DFT results

C₁₅H₁₅N₃O₂ (P1̄, no. 2), at 4 gigapascals / HSE06+D3(BJ) / theoretical band gap 1.69 eV
La2CuO4 (Cmce), +2% biaxial strain in the (001) plane / DFT (PBEsol) / theoretical band gap 0.00 eV
Zr3Ni4Ge2Si2 (Immm), +3% biaxial strain in the (010) plane / hybrid DFT (HSE06) / theoretical band gap 0.00 eV
Tl₂SnBr₆ (Fm3̄m, no. 225), lattice fixed to that of Tl₂SnCl₆ / hybrid DFT (HSE06) / theoretical band gap 1.82 eV